Compound & Symmetry & Functional & Energy of formation [eV/atom] \\
\hline
NbRh$_{2}$Zn & Pmmn, No. 59 & r2SCAN meta-GGA & -0.55 \\